Formula  Space group  System  Theory  Remark  Result
gallium nitride  -  Be_Ga–Zn_Ga, net spin 1 μB at charge -1 and 0 μB at charge -2  DD-r²SCAN  the pair isn't bound at some charges  (-/2-) double acceptor level above the valence band 1.32 eV; (-/2-) double acceptor level below the conduction band 2.37 eV
rutile tin dioxide  -  Li_i defect, charge +1, no free-carrier scattering, 1e20 defects/cm³, 300 K, relaxation-time approximation  r²SCAN + T-matrix and Boltzmann transport  this method missed its lab check on dopants that give free carriers; the defect's scattering is probably a little low  cut-off frequency below which phonon modes account for 50% of the lattice heat conduction 2.9 THz; phonon mean-free-path threshold below which 50% of heat conduction occurs 77 nm
Si on Hf's site near the interface of monoclinic HfO2(001) on amorphous SiO2  -  0.4 Å into the monoclinic HfO2 from interface 2, at a site bonded to 7 O  HSE06  one site in one model; this method missed its lab check  isotropic hyperfine coupling constant A_iso of the 177Hf nucleus with the most spin density, charge state -1 267.3 MHz
reaction Hf(N(CH3)2)Cp(NH)* → Hf(N(CH3)2)CpN* + H* on Hf/N-terminated HfN(100)  -  -  optB88-vdW//rev-vdW-DF2  this method puts whole depositions too far uphill  ΔE_rxn (species adsorbed separately) 0.24 eV
gaseous SnCl2(PMe3)  -  name: dichloro(trimethylphosphine)tin  binary-encounter-Bethe (BEB) theory on Hartree-Fock orbitals with an ωB97M-V threshold  this method missed its lab check  maximum total EI cross section 22.3 Å²
hydroxylated (0001) surface of α-Al2O3 with OH coverages of 5.1 nm⁻² (terminal) and 5.1 nm⁻² (bridging)  -  Si atom (in ClH2Si; bonded to 2 H and Cl, and to O of the surface) of reacted SiH2Cl2 (split into ClH3OSi (with OH from the slab, with no bond to the surface) and Cl (on Al)), coverage 0.73 per nm²  r²SCAN+rVV10  other products may be lower  length of the Si–H bond 1.47 Å; length of the Si–Cl bond 2.08 Å; silicon–oxygen bond distance to the surface 1.64 Å; height above the topmost non-hydrogen atom of the adsorbate-free surface 1.6 Å
gaseous ZnCl(StBu)  -  name: (tert-butanethiolato)chlorozinc  binary-encounter-Bethe (BEB) theory on G0W0 levels//ωB97X-D3(BJ)  not checked against measurements  ⟨σ_ion v⟩ for Maxwellian electrons at kT_e = 2 eV 5.5e-16 m³/s; ⟨σ_ion v⟩ for Maxwellian electrons at kT_e = 3 eV 4.5e-15 m³/s; ⟨σ_ion v⟩ for Maxwellian electrons at kT_e = 5 eV 2.9e-14 m³/s; ⟨σ_ion v⟩ for Maxwellian electrons at kT_e = 10 eV 1.5e-13 m³/s
gas-phase oxidative addition of CH3OH to the rhodium complex Rh(hfac)(CO)2, yielding RhH(CH3O)(hfac)(CO)2  -  hfac: hexafluoroacetylacetonate  PBE0-D3(BJ)//ωB97X-D3(BJ)  the same calculation in ωB97M-V missed its lab check on activation energies  activation enthalpy ΔH‡ at 298 K for the singlet pathway from isolated reactants 173.6 kJ mol⁻¹
GeH4 adsorbate on bixbyite In2O3(111) bearing 3.4 bridging F per nm² from fluorination  -  coverage 0.56 per nm², intact  r²SCAN+rVV10  at best metastable, as a reacted form is lower in r2SCAN+rVV10  deformation energy of the substrate 0.01 eV; E_def(adsorbate) 0.00 eV; interaction term of the adsorption energy, with adsorbate and surface in their deformed geometries -0.52 eV; nonlocal vdW term of the adsorption energy -0.22 eV; ΔZPVE upon adsorption 0.03 eV; maximum adsorbate vibrational wavenumber (harmonic approximation) 2199 1/cm
ordered Hf0.5Zr0.5O2  #7  N_O–Sc_Hf, polar orthorhombic phase, Hf and Zr in alternate (001) planes, charge +3, spin 1/2, on the O site with 2 Hf and 1 Zr at a mean 2.11 Å, about C1 symmetry, nucleus: O with 1 N at 1.34 Å, 1 Sc at 2.14 Å, 1 Zr at 2.37 Å and 1 Hf at 2.85 Å, 1.34 Å from the atom with the most spin  DD-PBE0 on HSE06 geometries  -  a_iso(¹⁷O) -17.9 MHz; anisotropic ¹⁷O hyperfine coupling constant b (A∥ = a + 2b) -35.5 MHz; nuclear quadrupole coupling constant of ¹⁷O -12.1 MHz; Voronoi spin population of the atom 0.193 electrons
Si (Fd-3m) with Be on 0.781% of the Si sites (3.9×10²⁰ cm⁻³)  -  periodic array of neutral dopants, at the undoped r2SCAN lattice, no spin-orbit coupling  r2SCAN  not checked against measurements  number of free holes per dopant atom 2
SiCl3 adsorbate on delta-Ni2Si(100) indexed with b < a < c, Ni termination, precovered with Si at 15.3 nm⁻²  -  1.05 nm² cell  rev-vdW-DF2  -  Bader charge on the adsorbate (net) -0.32 e; change in surface work function after adsorption 0.37 eV; wavenumber of the stiffest harmonic adsorbate mode 531 1/cm